Simulation summary

1. monoclinic Hf₂Zr₂TaNb₃Sn₄ (space group #5): r2SCAN (remark: doubtful: the cell and its end members may not have kept one structure) enthalpy of mixing ΔH_mix from the I4mm end members HfZrNb₂Sn₂ and HfZrTa₂Sn₂ 0.103 meV atom⁻¹